- Hf(NH)Br(ads) → Hf(NH)(ads) + Br(ads) on HfN(100) with mixed Hf/N termination: RPBE//rev-vdW-DF2 (remark: this method puts whole depositions too far uphill; the program warned about an electronic state) reaction energy (each species adsorbed separately) 0.70 eV
- GaN(11-20) clean surface, reaction In (adatom) + Ga (top layer) → In (top layer) + Ga (adatom) (an adatom's exchange into the top layer), 1.14 nm² simulation cell: rev-vdW-DF2//r²SCAN+rVV10 (remark: not checked against measurements) reaction energy 1.21 eV
- CH$_{2}$CHNH$_{2}$(ads) → CH$_{2}$CHNH(ads) + H(ads) on NiAl(110) with mixed Al/Ni termination: optB88-vdW//rev-vdW-DF2 (remark: not checked against measurements) reaction energy (each species adsorbed separately) -0.14 eV
- the reaction CF3C(O)CC(CF3)O* → CF2C(O)CC(CF3)O* + F* on Ir(211): optB88-vdW//rev-vdW-DF2 (remark: not checked against measurements) reaction energy (each species adsorbed separately) -0.35 eV
- CCCC(a) → CCC(a) + C(a) on RuSi(110) (CsCl prototype, Ru/Si termination): RPBE//rev-vdW-DF2 (remark: not checked against measurements; the surface itself rearranges) reaction energy (each species adsorbed separately) 0.35 eV
- SiH$_{3}$N(CH$_{3}$)$_{2}$* dissociation into N(CH$_{3}$)$_{2}$* and SiH$_{3}$* on Mo(321): rev-vdW-DF2 (remark: not checked against measurements) reaction energy (each species adsorbed separately) -1.05 eV
- reaction Ti(NH2)CpCl3* → TiCp(NH)Cl3* + H* on N/Ti-terminated TiN(100): r²SCAN+rVV10//rev-vdW-DF2 (remark: this method puts whole depositions too far uphill) reaction energy (each species adsorbed separately) 0.78 eV
- methyl-functionalized amorphous SiO$_{2}$ (model of SiOCH) with 2.8 Si-CH$_{3}$/nm² and 1.4 OH/nm², reaction O-[C3H9Si]* + Ru(acac)3 → O-Ru(acac)2* + [C3H9Si]acac (Ru(acac)3 = tris(acetylacetonato)ruthenium) at a full inhibitor layer of (dimethylamino)trimethylsilane (bound by SiMe3(NMe2) + H* → SiC3H9* + C2H7N; 0.7 per nm²), 1.45 nm² periodic slab model: rev-vdW-DF2//r²SCAN+rVV10 (remark: not checked against measurements; one patch of a glass that a learned potential made; the slab may have a lower form) reaction energy (from the separated reactants to the adsorbed products) 1.15 eV, reaction energy (from the separated reactants to the separated products) 1.98 eV
- amorphous HfO$_{2}$ film surface with an areal OH density of 6.7/nm², reaction O-[C6H11]* + HfCp(NMe2)3 → O-Hf(C5H5)(NMe2)2* + [C6H11]NMe2 (HfCp(NMe2)3 = (cyclopentadienyl)tris(dimethylamido)hafnium) at a full inhibitor layer of 3-hexyne (bound by hexyne + H* → C6H11*; 2.5 per nm²), 1.19 nm² periodic slab model: HSE06-D3(BJ)//r²SCAN+rVV10 (remark: not checked against measurements; one patch of a glass that a learned potential made; the separated products may be too high) reaction energy (from the separated reactants to the separated products) -0.23 eV
- the reaction CHNH2* → CHNH* + H* on N-terminated ε-TaN(10-11): rev-vdW-DF2 (remark: not checked against measurements) reaction energy (each species adsorbed separately) -1.36 eV
- bare Ru(0001), reaction Ru(tmm)(CO)3 → Ru(tmm)(CO)2* + CO* (Ru(tmm)(CO)3 = tricarbonyl(trimethylenemethane)ruthenium) at a full inhibitor layer of hexanethiol (bound by HexSH → C6H13S* + ½ H2; 5.7 per nm²), 1.57 nm² cell: optB88-vdW//r²SCAN+rVV10 (remark: not checked against measurements; a spectator ligand has slipped on or left its metal; the inhibitors move aside, over an unknown barrier) reaction energy (from the separated reactants to the adsorbed products) 1.64 eV
- reaction Hhfac* → hfac* + H* on Rh(111), Hhfac: hexafluoroacetylacetone (enol), hfac: hexafluoroacetylacetonate: RPBE//rev-vdW-DF2 (remark: not checked against measurements) reaction energy (each species adsorbed separately) -0.01 eV
- amorphous Al$_{2}$O$_{3}$ film surface with an areal OH density of 7.2/nm², reaction Ru(chd)(CO)3 → Ru(chd)(CO)2* + CO (Ru(chd)(CO)3 = tricarbonyl(1,3-cyclohexadiene)ruthenium), 1.11 nm² periodic slab model: HSE06-D3(BJ)//r²SCAN+rVV10 (remark: not checked against measurements; one patch of a glass that a learned potential made; other bonds change too; the slab has a lower form) reaction energy (from the separated reactants to the adsorbed products) -0.07 eV, reaction energy (from the separated reactants to the separated products) 0.20 eV, desorption energy of the gaseous product 0.27 eV
- β-Si$_{3}$N$_{4}$(0001) passivated by 6.0 NH$_{2}$ and 6.0 NH per nm², etch step (*N)2Si(OH)2 + HCOOH(g) → (*N)Si(OCHO)(OH)2 + *NH (HCOOH breaking the Si-N back bond; once the site has reacted with 1 H2O; the site also has a dative bond to *NH2), in-plane supercell area: 1.50 nm2: r²SCAN+rVV10 (remark: not checked against measurements; other bonds change too) reaction energy (from the separated reactants to the product, at the best site found) -1.52 eV
- CH$_{3}$CH$_{2}$CHC(ads) → CH$_{3}$CHCHC(ads) + H(ads) on NiSi(111) with mixed Ni/Si termination: r²SCAN+rVV10//rev-vdW-DF2 (remark: not checked against measurements) reaction energy (each species adsorbed separately) -0.01 eV
- clean silicon (100) surface with buckled Si-Si dimers and p(2×2) periodicity, etch step NF3(g) → F (on 1 Si) + NF2 (on 1 Si) (NF3 breaking its N-F bond), in-plane supercell area: 1.18 nm2: r²SCAN+rVV10 (remark: not checked against measurements; its electronic state is in doubt) reaction energy (from the separated reactants to the product, at the best site found) -4.89 eV